DFT results

| compound | symmetry | case | method | remark | calculated band gap [eV] |
|---|---|---|---|---|---|
| Ta5Nb2 | I4/mmm | (001) surface, 11.5 Å film | v2-sregTM | - | 0.00 |
| Ti5Ga3 | I4/mcm | (101) surface, 4.4 Å film | HSE06 | - | 0.00 |
| CoV2BaO8 | #147 | - | HISS | doubtful: the run may have ended in a false, metastable or unconverged electronic or spin state | 2.68 |
| NiCo2TaSi5 | - | thin (11-20)-oriented layer, roughly 8 angstroms thick, using the ordered phase's crystallographic axes, outermost cobalt atoms replaced by ruthenium | r2SCAN | - | 0.00 |
| ordered CdSe0.5Te0.5 (1 0 0) | #129 | slab thickness = 8.3 Å | SCAN+rVV10 | - | 1.20 |
| Pd2WHfSi2 | #31 | - | AM05 | - | 0.00 |
| GaPtV (1 1 0) | #107 | slab thickness = 9.8 Å | r2SCAN | - | 0.00 |
| In2Hf6N | #225 | - | SCAN | - | 0.00 |
| CuAuCaGe2 | #119 | - | HSE03 | - | 0.00 |
| Mg3Se2Te (0 1 0) | #9 | slab thickness = 13.0 Å | HISS | - | 3.78 |
| Ge3AsP2 | C2/m | sheet, 1 layer | sX-LDA | - | 2.03 |
| HgCu2GeSSe3 (0 1 0) | #8 | slab thickness = 16.1 Å | HSE12s | - | 1.30 |